DFT results

* hexagonal Ru (ruthenium) [P63/mmc, no. 194], randomly distributed Mn_Ru substitutional defects, 3.1 per 100 host sites, ferromagnetic initial configuration: DFT (PBEsol) rough share of the projected density of states at the Fermi level (on Ru) 95 %, rough share of the projected density of states at the Fermi level (on Mn) 5 %
* tetragonal CuAl2 (copper dialuminide) [I4/mcm, no. 140], randomly distributed Zn_Al substitutional defects, Al-site fraction 37%, overall site fraction 24.8/100: r²SCAN on PBEsol geometries rough share of the projected density of states at the Fermi level (on Cu) 49 %, rough share of the projected density of states at the Fermi level (on Al) 26 %, rough share of the projected density of states at the Fermi level (on Zn) 25 %